Calculated properties

| Compound | Case | Method | Remark | ¹⁷O quadrupolar coupling constant C_Q [MHz] |
|---|---|---|---|---|
| amorphous InGaZnO4 (cooled at 270 K/ps) | O atom (bonded to 1 In, 1 Ga and 2 Zn; 3.45 Å from the defect) at an O vacancy holding one H (charge -1; as H on metal; the missing O was bonded to 1 In, 1 Ga and 2 Zn; nearest metals Zn at 1.7 Å, Zn at 1.8 Å, Ga at 1.8 Å, In at 2.6 Å and Zn at 3.3 Å) | LAK on r2SCAN geometries | such values missed their lab check; a learned potential made the glass; it may ionize in a larger cell; metals trap two of the electrons, and in HSE06 such forms are almost never as stable as charge +1; the sign means little, as η is near 1 | -2.84 |